## LaPI (space group C2/m)
r²SCAN+rVV10 results
average volume per atom: 35 Å^3/atom

## BaHgZnF6 (space group P312)
r²SCAN + SOC results
VB spin splitting: 14 meV
spin-splitting energy ΔE (CB): 0.00 meV

## ZnSb2F8 (space group C2/m)
r²SCAN+rVV10 results
first-order pressure coefficient of the electronic gap: 3.8 meV/GPa
computed hydrostatic deformation potential of the gap (dE_g/dlnV): -0.15 eV
computed dE_g^dir/d ln V: -0.39 eV
hydrostatic bulk modulus: 39.7 GPa

## Sc4SnCBi (space group Cmcm, no. 63)
r2SCAN results
incompressibility: 80 GPa